First-principles data

compound  space group  system  functional  result
RbCdInI6  P312  -  r²SCAN  crystal density 4.304 g/cm³; average nearest-neighbor distance ⟨dNN⟩ 3.031 Å; unit-cell edge length a 7.637 Å; lattice parameter c 8.204 Å; average bond length from I to its 2 closest atoms 2.973 Å
monoclinic Sc₅HfN₆ (010)  C2/m  4.7 Å thick layer  HSE03  workfunction 2.56 eV
orthorhombic Co₄Ni₅Pt  Amm2  -  r²SCAN  νH 0.323; polycrystalline longitudinal sound velocity 5.629 km/s; transverse elastic wave velocity in the polycrystal 2.876 km/s; θD^el 429.3 K
cubic Sr₂TiTaO₆  Fm3̄m  -  PBEsol  density of electronic states g(E) within roughly 0.4 eV on either side of the Fermi level 0.194 states/eV per atom